DFT results

* O8TiZr3 in I-42m, tetragonal: PBE hole effective mass (harmonic mean over directions) 1.701 m_e
* Cl6GeK2Sn in Pm, monoclinic, -0.75% biaxial strain parallel to (100): LAK (remark: doubtful) hole effective mass (harmonic mean over directions) 1.064 m_e
* GaAlAsSb in R3m, -1.5% biaxial strain in the (0001) plane: PBEsol (remark: doubtful: the gap is so narrow that the bands may be inverted) hole effective mass (harmonic mean over directions) 0.121 m_e
* Al5As6Ga in Pmm2, orthorhombic, +3% biaxial strain parallel to (001): PBE+D4 hole effective mass (harmonic mean over directions) 0.168 m_e
* Mg4TiSnO8 in F-43m: r²SCAN hole effective mass (harmonic mean over directions) 1.063 m_e
* Cl4Zr in P2/c, monoclinic, +3.6% shear, axes [001] and [010]: LDA (remark: doubtful) hole effective mass (harmonic mean over directions) 1.450 m_e
* GaInS2 in P6_3mc, hexagonal: vdW-DF-cx hole effective mass (harmonic mean over directions) 0.278 m_e, isotropic shear modulus μ (Hill approximation) 19.43 GPa, Hill Young's modulus EH 48.99 GPa, elastic stiffness coefficient c11 85.85 GPa, elastic stiffness coefficient c12 26.91 GPa
* AuCl6Na2Y in Fm-3m, cubic, 4 GPa: PBE hole effective mass (harmonic mean over directions) 0.687 m_e
* AlAsInP in Pmm2, orthorhombic, -1% [100] uniaxial strain: MS2 hole effective mass (harmonic mean over directions) 0.232 m_e
* wurtzite MgO: PBEsol hole effective mass (harmonic mean over directions) 0.979 m_e
* MoO9W2 in Cmmm, orthorhombic: PBEsol (remark: doubtful: the gap is so narrow that the bands may be inverted) hole effective mass (harmonic mean over directions) 1.867 m_e
* PbFCl-type ClOY, (001) plane strained biaxially by +3%, remaining dimensions unchanged: rev-vdW-DF2 (remark: doubtful) hole effective mass (harmonic mean over directions) 1.091 m_e
* KSrBr3 in P4/mbm: PBE (remark: doubtful) hole effective mass (harmonic mean over directions) 1.446 m_e
* CO4Si in P2_1, monoclinic: PBEsol (remark: doubtful) hole effective mass (harmonic mean over directions) 2.703 m_e
* defect chalcopyrite CdIn2Te4 in I-4, tetragonal, +0.8% [001] uniaxial strain: LDA hole effective mass (harmonic mean over directions) 0.148 m_e
* LiHTaNbO6 in R3: PBEsol hole effective mass (harmonic mean over directions) 1.694 m_e